Computed values

Within DFT (r2SCAN), a slab cut parallel to the (100) plane of Li<sub>2</sub>VAlO<sub>4</sub> (lithium vanadium aluminum oxide) (about 10 Å thick (on the ordered crystal's own axes), with Co for the outermost V) is found to have a largest spin moment on one atom of 2.381 μB.
An isolated sheet of rhombohedral chromic bromide (3 layers) was studied in DFT (LDA), where its largest spin moment on one atom equals 3.229 μB.
VZr2NbO8 in I-4 was studied in LAK, where its largest spin moment on one atom equals 1.832 μB.
An isolated sheet of trigonal NaTiWO<sub>4</sub> (sodium titanium tungsten oxide) in No. 156 (1 layer) was studied in hybrid DFT (HSE06), where its largest spin moment on one atom equals 0.367 μB.